DFT (r2SCAN) run on eta2-CuAl, dilute limit of Mg doping (remark: it replaces Al) finished: E_sol at the solubility limit = 0.29 eV, solute misfit volume = 3.7 Å³ per solute atom
DFT (r2SCAN) run on FeB-type HfSi (Pnma), dilute boron on the silicon site (B_Si) finished: E_sol at the solubility limit = 0.95 eV, solute misfit volume = -7.9 Å³ per solute atom